Computed values

* Hf4S4Se6Zr (Cm, no. 8), 2D slab, 2-layer: mTASK EA 4.6 eV
* CdBr2 (P63mc), sheet, 4 layers: r2SCAN+D4 EA 4.0 eV
* PbS2Sn (Pmmn, no. 59), (100) slab, 8.2 Å thick: HSE EA 3.2 eV
* AgInP2Se6 (P-31c), sheet, 1 layer: HISS EA 4.0 eV
* ThOHCl (R-3m), sheet, 3 layers: HSE06+D3(BJ) EA 3.3 eV
* Cl6CsV (F-43m, no. 216), (110) slab, 17.7 Å thick: HSE EA 5.9 eV
* diphosphorus trisulfide (Pmn2_1, no. 31), 2D slab, 1 monolayer: r²SCAN EA 3.5 eV
* Al2Ga3P2Sb3 (R3m, no. 160), (11-20) slab, 4.1 Å thick: r²SCAN EA 3.6 eV
* zircon-type ytterbium orthovanadate, (100) slab, 10.5 Å thick: GGA-PBEsol (remark: 4f levels left out) EA 4.7 eV
* Al3As4Ga2Sb (Imm2, no. 44), (010) slab, 6.1 Å thick: HSE EA 4.8 eV
* Ga3NPSb (P3m1), (11-20) surface, 7.5 Å film: GGA-PBEsol EA 4.4 eV
* potassium hexafluorophosphate (R-3, no. 148), (11-20) slab, 3.7 Å thick: HSE EA 1.3 eV
* Ge2N4Si (P2_1/m, no. 11), (010) slab, 6.0 Å thick: HSE06@PBE EA 4.3 eV
* WMoS4 (Cmm2), sheet, 4 layers: BEEF-vdW EA 4.5 eV
* nickel disulfide (P2_1/c, no. 14), 2D slab, 2-layer: LDA EA 4.9 eV
* AgRb2S4Ta (Fddd, no. 70), (010) slab, 13.5 Å thick: LDA EA 2.9 eV
* Br2FY, 2D slab: r²SCAN EA 3.5 eV
* In3GaPAs3 (P3m1), (11-20) surface, 10.5 Å film: HSE EA 3.8 eV
* Se3Te2Zn5 (R3m, no. 160), (11-20) slab, 4.1 Å thick: HSE EA 2.9 eV
* Tl2ReCl2Br4 (C2/m), (110) surface, 11.5 Å film: optB86b-vdW (remark: not the ground state) EA 5.0 eV
* mercury selenide (Pmn2_1, no. 31), (110) slab, 7.8 Å thick: HSE EA 4.4 eV
* AlIn2N4Sc (I-4, no. 82), (100) slab, 9.6 Å thick: r²SCAN EA 5.1 eV
* potassium chromite (P6_3/mmc, no. 194), (11-20) slab, 7.6 Å thick: GGA-PBEsol (remark: not the ground state) EA 1.3 eV
* BaBi2Mg2 (I4/mmm, no. 139), (101) slab, 17.6 Å thick: revTPSS EA 3.8 eV
* Ga6SSeTe4, neutral V(Te) (site 4 of 4) in a sheet, 60-atom supercell: BEEF-vdW (remark: doubtful) EA 4.5 eV
* HgS2Zn (Pmn2_1, no. 31), (100) slab, 9.8 Å thick: MS1 EA 4.3 eV
* GaIn3SSe3 (Pmc2_1, no. 26), 2D slab, 1 monolayer: vdW-DF2 EA 4.7 eV
* cobalt(II) hexafluoroantimonate (P-1, no. 2), 2D slab, 2-layer: r2SCAN+rVV10 EA 6.4 eV
* BiFSe2Sr, 2D slab: HSE (remark: doubtful: the cell's symmetry or starting geometry may have kept it from a lower structure) EA 4.3 eV
* Li2TeS3 (P21/c), (010) surface, 5.7 Å film: HSE EA 3.3 eV
* F8MgSb2, neutral V(F) (site 1 of 3) in a sheet, 33-atom supercell: r2SCAN+D3(BJ)-ATM (remark: doubtful) EA 2.7 eV
* AgHfInS3 (Cmcm, no. 63), (010) slab, 22.5 Å thick: HSE EA 4.2 eV